Computed values

Cs2LaPrS4 (P2/m) / r2SCAN+rVV10 shifted to the HSE06 gap / refractive index at 589 nm normal to the ab plane: 2.20 / refractive index at 589 nm for light polarized along a: 2.30 / real part of the refractive index for E ∥ b at 589 nm: 2.30
C31H26N2O4S2 (P1) / r2SCAN+rVV10 shifted to the HSE06 gap / refractive index at 589 nm in a direction 11° from the a axis: 0.83 / refractive index n for 589 nm light polarised almost normal to the a–b plane: 2.22 / refractive index at 589 nm for light polarized at 10° to b: 2.30
YSe2 (Immm) / r2SCAN+rVV10 shifted to the HSE06 gap / refractive index at 589 nm for light polarized along a: 2.90 / real part of the refractive index for E ∥ b at 589 nm: 3.08 / n (E ∥ c, λ = 589 nm): 2.79
Na2Y3(TeO3)4Cl3 (C2/c) / r2SCAN shifted to the HSE06 gap / RI at 589 nm (almost normal to the bc plane): 1.96 / real part of the refractive index for E ∥ b at 589 nm: 2.02 / principal refractive index at 589 nm (axis inclined 7° to c): 2.03
BiCrGeO5 (P-1) / r2SCAN+U shifted to the HSE06 gap / refractive index at 589 nm in a direction 51° from the a axis: 2.20 / principal refractive index at 589 nm (axis inclined 37° to c): 2.22 / refractive index at 589 nm for light polarized at 37° to b: 2.26
C12H28N4O2P2 (P-1) / r2SCAN+rVV10 shifted to the HSE06 gap / refractive index at 589 nm in a direction 13° from the a axis: 1.60 / principal refractive index at 589 nm (axis inclined 45° to c): 1.62 / refractive index at 589 nm for light polarized at 37° to b: 1.76
AcNiReO6 (P312) / r2SCAN+U shifted to the HSE06 gap / index of refraction at 589 nm for light polarized perpendicular to the c-axis: 2.51 / n (E ∥ c, λ = 589 nm): 2.37
SrHf7O15 (P-1) / r2SCAN shifted to the HSE06 gap / refractive index at 589 nm for light polarized at 34° to b: 2.06 / refractive index at 589 nm in a direction 39° from the a axis: 2.07 / principal refractive index at 589 nm (axis inclined 21° to c): 2.09